Q: What does DD-r2SCAN give for Cr on B's site in BN (space group F-43m) (net spin 4 μB at charge -1 and 5 μB at charge -2) (remark: such values missed their lab check)?
A: The relaxation energy (charge -1, from the geometry of charge -2) is 0.45 eV, the Huang Rhys factor (charge -1, from the geometry of charge -2) is 3.7, the effective phonon energy (charge -1, along the -1/-2 configuration coordinate) is 108 meV, the relaxation energy (charge -2, from the geometry of charge -1) is 0.44 eV, the Huang Rhys factor (charge -2, from the geometry of charge -1) is 3.7 and the effective phonon energy (charge -2, along the -1/-2 configuration coordinate) is 105 meV.

Q: What does HISS give for Ru on Cd's site in zinc-blende CdTe (space group F-43m) (net spin 4 μB at charge 0 and 3 μB at charge -1) (remark: such values missed their lab check)?
A: The relaxation energy (charge 0, from the geometry of charge -1) is 0.14 eV, the Huang Rhys factor (charge 0, from the geometry of charge -1) is 9.7, the effective phonon energy (charge 0, along the 0/-1 configuration coordinate) is 13 meV, the relaxation energy (charge -1, from the geometry of charge 0) is 0.14 eV, the Huang Rhys factor (charge -1, from the geometry of charge 0) is 9.6 and the effective phonon energy (charge -1, along the 0/-1 configuration coordinate) is 13 meV.

Task: estimate the HISS result for a nitrogen-for-oxygen substitution adjacent to an oxygen-site vacancy in α-aluminium oxide (space group No. 167) (N↑ − N↓ equivalent to 1 μB at q = +2 and 0 μB at q = +1, higher-lying local minimum at q = +1) (remark: such values missed their lab check).
Answer: relaxation energy (charge +2, from the geometry of charge +1) 1.66 eV, Huang Rhys factor (charge +2, from the geometry of charge +1) 25, effective phonon energy (charge +2, along the +2/+1 configuration coordinate) 59 meV, relaxation energy (charge +1, from the geometry of charge +2) 1.70 eV, Huang Rhys factor (charge +1, from the geometry of charge +2) 24 and effective phonon energy (charge +1, along the +2/+1 configuration coordinate) 64 meV

Task: estimate the HISS result for a zirconium-for-silicon substitution adjacent to an oxygen-site vacancy in α-quartz silicon dioxide (total magnetization (μB): 0 for q = 0, 1 for q = -1) (remark: such values missed their lab check).
Answer: relaxation energy (charge 0, from the geometry of charge -1) 1.12 eV, Huang Rhys factor (charge 0, from the geometry of charge -1) 25, effective phonon energy (charge 0, along the 0/-1 configuration coordinate) 35 meV, relaxation energy (charge -1, from the geometry of charge 0) 1.10 eV, Huang Rhys factor (charge -1, from the geometry of charge 0) 25 and effective phonon energy (charge -1, along the 0/-1 configuration coordinate) 35 meV

Task: estimate the HISS result for a platinum-for-silicon substitution in 3C-silicon carbide (total magnetization (μB): 2 for q = 0, 3 for q = -1) (remark: the spin is unsure; such values missed their lab check).
Answer: relaxation energy (charge 0, from the geometry of charge -1) 0.30 eV, Huang Rhys factor (charge 0, from the geometry of charge -1) 4.5, effective phonon energy (charge 0, along the 0/-1 configuration coordinate) 58 meV, relaxation energy (charge -1, from the geometry of charge 0) 0.34 eV, Huang Rhys factor (charge -1, from the geometry of charge 0) 4.9 and effective phonon energy (charge -1, along the 0/-1 configuration coordinate) 61 meV

Task: estimate the HISS result for C on O's site in HfO2 (space group Pca21) (on the O site with 4 Hf neighbours at a mean 2.18 Å, net spin 1 μB at charge -1 and 0 μB at charge -2) (remark: such values missed their lab check).
Answer: relaxation energy (charge -1, from the geometry of charge -2) 1.12 eV, Huang Rhys factor (charge -1, from the geometry of charge -2) 34, effective phonon energy (charge -1, along the -1/-2 configuration coordinate) 28 meV, relaxation energy (charge -2, from the geometry of charge -1) 1.16 eV, Huang Rhys factor (charge -2, from the geometry of charge -1) 34 and effective phonon energy (charge -2, along the -1/-2 configuration coordinate) 29 meV

Task: estimate the DFT-HSE06 result for gold on a lattice site adjacent to oxygen in an interstitial position in silicon (total magnetization (μB): 0 for q = +1, 1 for q = 0) (remark: such values missed their lab check).
Answer: relaxation energy (charge +1, from the geometry of charge 0) 0.10 eV, Huang Rhys factor (charge +1, from the geometry of charge 0) 5.1, effective phonon energy (charge +1, along the +1/0 configuration coordinate) 19 meV, relaxation energy (charge 0, from the geometry of charge +1) 0.10 eV, Huang Rhys factor (charge 0, from the geometry of charge +1) 5.2 and effective phonon energy (charge 0, along the +1/0 configuration coordinate) 20 meV

Q: What does DFT-r2SCAN give for a carbon-for-silicon substitution in β-silicon nitride (space group No. 176) (total magnetization (μB): 1 for q = -1, 0 for q = -2) (remark: one charge is never the lowest (negative U); such values missed their lab check)?
A: The relaxation energy (charge -1, from the geometry of charge -2) is 1.96 eV, the Huang Rhys factor (charge -1, from the geometry of charge -2) is 35, the effective phonon energy (charge -1, along the -1/-2 configuration coordinate) is 52 meV, the relaxation energy (charge -2, from the geometry of charge -1) is 1.59 eV, the Huang Rhys factor (charge -2, from the geometry of charge -1) is 19 and the effective phonon energy (charge -2, along the -1/-2 configuration coordinate) is 77 meV.

Task: estimate the HISS result for the nitrogen self-interstitial in aluminum nitride (total magnetization (μB): 1 for q = 0, 0 for q = -1) (remark: such values missed their lab check).
Answer: relaxation energy (charge 0, from the geometry of charge -1) 1.44 eV, Huang Rhys factor (charge 0, from the geometry of charge -1) 32, effective phonon energy (charge 0, along the 0/-1 configuration coordinate) 41 meV, relaxation energy (charge -1, from the geometry of charge 0) 1.33 eV, Huang Rhys factor (charge -1, from the geometry of charge 0) 20 and effective phonon energy (charge -1, along the 0/-1 configuration coordinate) 64 meV

Task: estimate the DFT-r2SCAN result for Ag on Ga's site in zinc-blende GaAs (space group F-43m) (net spin 2 μB at charge 0 and 1 μB at charge -1) (remark: such values missed their lab check).
Answer: relaxation energy (charge 0, from the geometry of charge -1) 0.06 eV, Huang Rhys factor (charge 0, from the geometry of charge -1) 4.5, effective phonon energy (charge 0, along the 0/-1 configuration coordinate) 12 meV, relaxation energy (charge -1, from the geometry of charge 0) 0.07 eV, Huang Rhys factor (charge -1, from the geometry of charge 0) 4.8 and effective phonon energy (charge -1, along the 0/-1 configuration coordinate) 13 meV

Q: What does DFT-r2SCAN give for an aluminum-for-gallium substitution adjacent to a zinc-site vacancy in monoclinic IGZO (space group No. 10) (cation-ordered cell, M = 0 μB at charge 0, M = 1 μB at charge -1, metastable structure in charge state 0) (remark: one charge is never the lowest (negative U); may be a broken-symmetry spin state; from an extrapolated curve; such values missed their lab check)?
A: The relaxation energy (charge 0, from the geometry of charge -1) is 0.31 eV and the Huang Rhys factor (charge 0, from the geometry of charge -1) is 5.9.

Task: estimate the DD-r2SCAN result for a nickel-for-tin substitution in rutile stannic oxide (total magnetization (μB): 3 for q = -1, 2 for q = -2) (remark: the spin is unsure; such values missed their lab check).
Answer: relaxation energy (charge -1, from the geometry of charge -2) 0.78 eV, Huang Rhys factor (charge -1, from the geometry of charge -2) 12, effective phonon energy (charge -1, along the -1/-2 configuration coordinate) 61 meV, relaxation energy (charge -2, from the geometry of charge -1) 0.78 eV, Huang Rhys factor (charge -2, from the geometry of charge -1) 12 and effective phonon energy (charge -2, along the -1/-2 configuration coordinate) 60 meV